Computed values

surface reaction SiH3N(C(CH3)(NCH3))(CH3)(ads) → Me-amd(ads) + SiH3(ads) on NiSi2(111) (Si termination), Me-amd: N,N'-dimethylacetamidinate | optB88-vdW//rev-vdW-DF2 (remark: the same calculation in rev-vdW-DF2 missed its lab check; it probably has a faster way to split) | E_TS − E_IS, with the adsorbed reactant as initial state: 0.39 eV | transition-state energy referenced to the vapour-phase reactant: -0.78 eV
bare NiSi(010), in the setting Pnma, whose b is the shortest axis, surface Ni atom (bonded to 4 Si, and to C of the adsorbate; 0.2 Å above the adsorbate-free surface's top heavy atom) beside intact adsorbed Mo(CO)6, coverage 0.89 per nm² | RPBE ΔSCF on r²SCAN+rVV10 geometries (remark: its lab check passed, but had no case like this; the thin slab distorts; the surface is metastable, as it has a lower form; at best metastable, as a reacted form is lower; a bond of the surface opens) | Ni 2p3/2 relative binding energy (substrate line set to zero): -0.03 eV
bare AlN(10-10), etch step *AlBr2 + HBr(g) → *AlBr2-Br + H (on 1 N) (HBr splitting its H-Br bond; once the site has reacted with 2 HBr), 0.93 nm² cell | HSE06-D3(BJ)//r²SCAN+rVV10 (remark: the reference surface relaxed to a lower form; the site starts with other ligands than the equation's) | computed E_g of the thin slab before reaction, surface states included: 3.98 eV | slab valence band maximum (VBM) including surface states, relative to vacuum, before reaction: -7.37 eV | energy of the lowest unoccupied state of the initial slab, referenced to vacuum: -3.39 eV
gas-phase reaction Si(NMe2)4 + H2S → Si(NMe2)3(SH) + HNMe2 | PBE0-D3(BJ) (remark: not checked against measurements) | enthalpy change of the reaction at 298 K: -3.0 kJ mol⁻¹ | entropy of reaction at 298 K and 1 bar: 41 J/(mol K)
interfacial Ga at coincident Cu(111)/Ru(0001), one solute atom per 0.72 nm², matched at 13:12 surface cells, rotated by 16.1°, Ru strained by -2.7% and -2.7% | DFT (r2SCAN) (remark: not checked against measurements; an idealized interface, with no sites tried inside the Ru; the conductor would break within itself first) | solute energy on the Ru cleavage surface minus that on a substitutional site in bulk Cu (negative means segregation): -0.18 eV
bare (-111) surface of monoclinic HfO2, F atom (bonded to Mo, and to Hf of the surface; one of 3 alike) of intact adsorbed MoF6, coverage 0.76 per nm² | PBEsol ΔSCF on r²SCAN+rVV10 geometries (remark: not checked against measurements; at best metastable, as a reacted form is lower) | F 1s core-level shift (CLS) from the line of F bound to Mo in gas-phase MoF6: -2.30 eV
the first transition state in the aqueous cleavage of the B-N bond of B(OH)2-NHB(NH2)2 (a cluster model of boron nitride) by OH⁻, 3 further explicit waters, etchant at 1 mol/L, associative path; at this point: B-O forms and H transfer | B3LYP-D4/C-PCM | B–N distance to the leaving group: 1.475 Å | imaginary frequency (absolute value): 261 cm^-1 | boron–oxygen separation along the forming bond: 1.873 Å | ∠(forming bond, bond to LG): 105 deg
c-In2O3, palladium incorporated on the indium sublattice, on the 8a site with 6 O neighbours at a mean 2.18 Å, in the growth that favours it most, with chemical potentials relative to the elements of -0.08 eV for Pd and -2.98 eV for In | r²SCAN with HSE06 band edges (remark: not checked against measurements) | formation energy at the VBM for charge state +1: -1.47 eV | defect formation enthalpy with the Fermi energy at midgap: -0.17 eV